With PBEsol, we obtain for the (100) Co4Rh2Ir surface [C2/m] (4.2 Å thick layer) a specific surface energy of 2.57 J/m². Calculations on a neutral Pd vacancy (next to 4 La and 8 Pd) in LaPd6Te2 [Cm] (36-atom cell) with PBEsol yield an electronic density of states near the Fermi level (within about 0.4 eV) of 0.499 states/eV per atom. Calculations on the (100) VCs2F4 surface [I4/mmm] (6.3 Å thick layer) with HSE06 (remark: not the ground state) yield a conduction band minimum below the vacuum level of 0.92 eV. Calculations on the (110) BiCa2As surface [P4/mmm] (12.5 Å thick layer) with WC yield an electronic density of states near the Fermi level (within about 0.2 eV) of 0.520 states/eV per atom. With optB88-vdW, we obtain for TiSTe [R-3m] (remark: doubtful: it includes the strain energy of another functional's geometry) a formation energy per atom of -1.16 eV/atom. Calculations on magnesium at the hafnium position (13-fold site) in Hf3Te2 [I4/mmm] (1 in every 15 substituted) with HSE06 yield an electronic density of states near the Fermi level (within about 0.4 eV) of 0.406 states/eV per atom. With PBEsol, we obtain for platinum at the gold position in AlAu2Hf [Fm-3m] (1 in every 16 substituted) (remark: doubtful) a substitutional energy of -1.14 eV. Calculations on a neutral selenium vacancy defect in a sheet of GaNi5Se2 (supercell of 32 atoms) with SCAN+rVV10 (remark: doubtful) yield a work function of 5.08 eV.